crystal, case, theory, calculated minimum direct energy gap [eV]
CO₂ phase III, uniaxially strained by +2.4% along [100], DD-r2SCANH, 12.36